{"compound": "Ti5Ru6Sb", "space_group": "Immm", "method": "HSEsol", "DOS within ~0.4 eV of EF [states/eV per atom]": 0.403}
{"compound": "MgIrPtZn", "space_group": "F-43m, no. 216", "system": "point defect Pd_{Pt}, 1/8 substitution", "method": "HSE06", "DOS within ~0.4 eV of EF [states/eV per atom]": 0.236}
{"compound": "NiBi2", "space_group": "Pa-3, no. 205", "method": "HSE06", "DOS within ~0.4 eV of EF [states/eV per atom]": 0.370}
{"compound": "W3MoRu12", "space_group": "Pmm2, no. 25", "method": "rev-vdW-DF2", "DOS within ~0.4 eV of EF [states/eV per atom]": 0.997}
{"compound": "Fe3CuSb12", "space_group": "R-3", "system": "neutral Fe vacancy, 32-atom cell", "method": "r²SCAN", "remark": "doubtful", "DOS within ~0.4 eV of EF [states/eV per atom]": 0.367, "spin polarisation in the vicinity of the Fermi level [%]": -1.03, "net spin magnetisation per cell [μB]": 1.33, "max. atomic spin moment ms [μB]": 1.704}
{"compound": "Zr2V3Mn", "space_group": "R-3m, no. 166", "system": "point defect Ti_{Zr}, 1/8 substitution", "method": "r2SCAN+rVV10+SOC", "DOS within ~0.4 eV of EF [states/eV per atom]": 1.014}
{"compound": "TiNbAl2", "space_group": "I-4m2, no. 119", "method": "PBEsol", "DOS within ~0.4 eV of EF [states/eV per atom]": 0.655}
{"compound": "Ta3Si5C8", "space_group": "Pm, no. 6", "system": "point defect Ga_{Si} (site 4 of 5), 1/10 substitution", "method": "optB88-vdW", "DOS within ~0.4 eV of EF [states/eV per atom]": 0.358}
{"compound": "Ba2NiSbO6", "space_group": "Fm-3m, no. 225", "system": "point defect Si_{Sb}, 1/4 substitution", "method": "PBEsol", "DOS within ~0.4 eV of EF [states/eV per atom]": 0.579}
{"compound": "TiAu2Al", "space_group": "Fm-3m, no. 225", "system": "point defect Pt_{Au}, 1/16 substitution", "method": "PBEsol", "DOS within ~0.4 eV of EF [states/eV per atom]": 0.637}
{"compound": "Ru6CoAg", "space_group": "P4/mmm, no. 123", "system": "point defect Au_{Ag}, 1/4 substitution", "method": "LDA", "DOS within ~0.4 eV of EF [states/eV per atom]": 1.310}
{"compound": "V3Pd2", "space_group": "I4/mmm, no. 139", "system": "point defect Ti_{V} (13-fold site), 1/15 substitution", "method": "PBEsol", "DOS within ~0.4 eV of EF [states/eV per atom]": 0.900}
{"compound": "TiAg2Al9", "space_group": "P4/mmm, no. 123", "method": "r²SCAN", "DOS within ~0.4 eV of EF [states/eV per atom]": 0.395}
{"compound": "super-Cmcm indium(III) antimonide", "system": "point defect Na_{In} (site 1 of 2), 1/12 substitution", "method": "WC", "remark": "doubtful", "DOS within ~0.4 eV of EF [states/eV per atom]": 0.366}
{"compound": "La2Au", "space_group": "Pnma, no. 62", "system": "point defect Cu_{Au}, 1/8 substitution", "method": "HISS", "DOS within ~0.4 eV of EF [states/eV per atom]": 0.714}
{"compound": "Ti5Ru6Al", "space_group": "Immm, no. 71", "method": "BEEF-vdW", "DOS within ~0.4 eV of EF [states/eV per atom]": 0.347}
{"compound": "Pt2GeSi2", "space_group": "P-1, no. 2", "system": "neutral point defect v_{Si} (5-fold site), simulation box of 30 atoms", "method": "HSE06", "DOS within ~0.4 eV of EF [states/eV per atom]": 0.267}
{"compound": "Mg7In", "space_group": "Fm-3m, no. 225", "system": "neutral point defect v_{Mg} (next to 12 Mg), simulation box of 64 atoms", "method": "MS-PBEl", "DOS within ~0.4 eV of EF [states/eV per atom]": 0.437}
{"compound": "Mn2IrCo2PtGa2", "space_group": "P-4m2, no. 115", "system": "neutral point defect Ir_{Co} (site 2 of 2), simulation box of 32 atoms", "method": "PBEsol", "DOS within ~0.4 eV of EF [states/eV per atom]": 0.420, "spin polarisation in the vicinity of the Fermi level [%]": 61.40, "net spin magnetisation per cell [μB]": 36.15, "max. atomic spin moment ms [μB]": 3.238}
{"compound": "Ta5MoMn2Ga4C4", "space_group": "Cm, no. 8", "system": "near configuration", "method": "r²SCAN", "DOS within ~0.4 eV of EF [states/eV per atom]": 0.361, "spin polarisation in the vicinity of the Fermi level [%]": -17.30, "net spin magnetisation per cell [μB]": 11.56, "max. atomic spin moment ms [μB]": 3.029}
{"compound": "TaMo2SnS8", "space_group": "P-6m2, no. 187", "method": "SCAN+rVV10", "DOS within ~0.4 eV of EF [states/eV per atom]": 0.210}
{"compound": "Fe13Ge3", "space_group": "Pm-3m, no. 221", "system": "point defect Li_{Fe} (site 2 of 4), 1/26 substitution", "method": "r²SCAN", "DOS within ~0.4 eV of EF [states/eV per atom]": 0.696, "spin polarisation in the vicinity of the Fermi level [%]": -48.33, "net spin magnetisation per cell [μB]": 63.34, "max. atomic spin moment ms [μB]": 2.871}
{"compound": "CaZn4Si3", "space_group": "P4/mmm", "system": "neutral Ca vacancy, 32-atom cell", "method": "BEEF-vdW", "DOS within ~0.4 eV of EF [states/eV per atom]": 0.224}
{"compound": "Zr2WSi2", "space_group": "P4/mbm, no. 127", "method": "r2SCAN+rVV10", "DOS within ~0.4 eV of EF [states/eV per atom]": 0.344}
{"compound": "Ba3LaO4", "space_group": "C2/m, no. 12", "method": "OFR2", "DOS within ~0.4 eV of EF [states/eV per atom]": 0.243}
{"compound": "ScRhNiZn", "space_group": "F-43m", "method": "r²SCAN", "DOS within ~0.4 eV of EF [states/eV per atom]": 0.454}
{"compound": "BaAg6P2", "space_group": "P4/mmm, no. 123", "system": "neutral point defect v_{Ag} (14-fold site), simulation box of 36 atoms", "method": "HISS", "remark": "doubtful", "DOS within ~0.4 eV of EF [states/eV per atom]": 0.172}
{"compound": "Y2Cu3Zn4Al", "space_group": "P-4m2", "system": "Pb substituting for Al, 1 in 4", "method": "r2SCAN+SOC", "DOS within ~0.4 eV of EF [states/eV per atom]": 0.503}
{"compound": "Mn2ZrCSi", "space_group": "Cmcm, no. 63", "system": "point defect B_{C}, 1/6 substitution", "method": "PBEsol", "DOS within ~0.4 eV of EF [states/eV per atom]": 0.706, "spin polarisation in the vicinity of the Fermi level [%]": -0.99, "net spin magnetisation per cell [μB]": 10.99, "max. atomic spin moment ms [μB]": 0.921}
{"compound": "NbSe2", "space_group": "P-6m2", "system": "La substituting for Nb (site 1 of 3), 1 in 12", "method": "OFR2", "DOS within ~0.4 eV of EF [states/eV per atom]": 0.728}
{"compound": "Ca4Rh4In15Sn", "space_group": "Amm2", "method": "HSE06", "DOS within ~0.4 eV of EF [states/eV per atom]": 0.187}
{"compound": "Ba3Mg2Zn", "space_group": "P4/mmm", "system": "neutral Ba-on-Mg antisite, 24-atom cell", "method": "PBEsol", "DOS within ~0.4 eV of EF [states/eV per atom]": 0.953}